Computed values

Task: estimate the r2SCAN result for AgCu2GeF8 (space group P-1, No. 2).
Answer: closest Ge–F contact distance 1.80 Å, closest Cu–F contact distance 1.95 Å and closest Ag–F contact distance 2.34 Å

Task: estimate the r2SCAN result for Y2Pd4AlGe3 (space group P-4m2).
Answer: closest Pd–Ge contact distance 2.43 Å, closest Pd–Al contact distance 2.51 Å and closest Y–Ge contact distance 3.18 Å

Q: What does r2SCAN give for CaSn2 (space group Cmmm, No. 65)?
A: The closest Ca–Sn contact distance is 3.24 Å and the d_NN(Sn–Sn) is 3.24 Å.

Q: What does r2SCAN give for VCoNi6 (space group Amm2, No. 38)?
A: The closest Co–Ni contact distance is 2.45 Å, the d_NN(Ni–Ni) is 2.46 Å and the closest V–Ni contact distance is 2.46 Å.

Q: What does r2SCAN give for weberite-type Sm3TaO7 (space group Cmcm, No. 63)?
A: The closest Ta–O contact distance is 1.98 Å and the closest Sm–O contact distance is 2.26 Å.

Task: estimate the r2SCAN result for PdPtGe4 (space group Pnc2).
Answer: closest Pd–Ge contact distance 2.50 Å and closest Pt–Ge contact distance 2.50 Å

Q: What does r2SCAN give for Au2GaGe (space group R3m, No. 160)?
A: The closest Au–Ga contact distance is 2.65 Å and the closest Au–Ge contact distance is 2.68 Å.

Q: What does r2SCAN give for NbRuGe (space group Pnma)?
A: The closest Ru–Ge contact distance is 2.45 Å and the closest Nb–Ge contact distance is 2.74 Å.

Q: What does r2SCAN give for Nb3Ga2 (space group P4/mbm, No. 127)?
A: The d_NN(Ga–Ga) is 2.45 Å and the closest Nb–Ga contact distance is 2.62 Å.

Q: What does r2SCAN give for RbLiTiO3 (space group Cmcm, No. 63)?
A: The closest Ti–O contact distance is 1.75 Å, the closest Li–O contact distance is 2.10 Å and the closest Rb–O contact distance is 2.78 Å.

Q: What does r2SCAN give for SrAgGa2 (space group R-3m, No. 166)?
A: The closest Ag–Ga contact distance is 2.65 Å and the closest Sr–Ga contact distance is 3.32 Å.

Task: estimate the r²SCAN+rVV10 result for BaAu2Te2S6 (space group P-1, No. 2).
Answer: closest Au–S contact distance 2.27 Å, closest Te–S contact distance 2.34 Å and closest Ba–S contact distance 3.14 Å

Task: estimate the r2SCAN result for Y6Ag5Zn (space group Cmmm, No. 65).
Answer: closest Y–Ag contact distance 3.09 Å and closest Y–Zn contact distance 3.12 Å

Task: estimate the r²SCAN+rVV10 result for CsNpTeSe (space group R3m, No. 160).
Answer: closest Np–Se contact distance 2.98 Å, closest Np–Te contact distance 3.16 Å and closest Cs–Se contact distance 3.70 Å

Task: estimate the r2SCAN result for RbCaCuF6 (space group Imma).
Answer: closest Cu–F contact distance 1.87 Å, closest Ca–F contact distance 2.20 Å and closest Rb–F contact distance 2.87 Å

Q: What does r²SCAN+rVV10 give for Cs5Au2HCl (space group Cmcm, No. 63)?
A: The closest Cs–H contact distance is 2.86 Å, the closest Cs–Cl contact distance is 3.27 Å and the closest Cs–Au contact distance is 3.67 Å.

Q: What does r2SCAN give for La2PdGa12 (space group P4/nbm, No. 125)?
A: The d_NN(Ga–Ga) is 2.46 Å, the closest Pd–Ga contact distance is 2.56 Å and the closest La–Ga contact distance is 3.23 Å.

Q: What does r²SCAN+rVV10 give for SrPdBi2 (space group P4/nmm)?
A: The closest Pd–Bi contact distance is 2.76 Å, the d_NN(Bi–Bi) is 3.31 Å and the closest Sr–Pd contact distance is 3.42 Å.

Q: What does r2SCAN give for Sr3Pt8Ge (space group R3m, No. 160)?
A: The closest Pt–Ge contact distance is 2.50 Å, the d_NN(Pt–Pt) is 2.70 Å and the closest Sr–Pt contact distance is 3.05 Å.

Task: estimate the r2SCAN result for KFeTiS3 (space group Cmcm, No. 63).
Answer: closest Fe–S contact distance 2.25 Å, closest Ti–S contact distance 2.50 Å and closest K–S contact distance 3.15 Å

Task: estimate the r2SCAN result for ScTi2Pd2In3 (space group Amm2).
Answer: closest Sc–Pd contact distance 2.74 Å, closest Ti–Pd contact distance 2.74 Å and closest Pd–In contact distance 2.83 Å

Task: estimate the r2SCAN result for Ba2Pd6As3 (space group P-62m, No. 189).
Answer: closest Pd–As contact distance 2.50 Å and closest Ba–Pd contact distance 3.17 Å

Task: estimate the r2SCAN result for NaCuZrSe3 (space group Pnma, No. 62).
Answer: closest Cu–Se contact distance 2.42 Å, closest Zr–Se contact distance 2.62 Å and closest Na–Se contact distance 3.00 Å

Q: What does r²SCAN+U+rVV10 give for RbBe2MnCl8 (space group P-1, No. 2)?
A: The closest Be–Cl contact distance is 1.95 Å, the closest Mn–Cl contact distance is 2.34 Å and the closest Rb–Cl contact distance is 3.39 Å.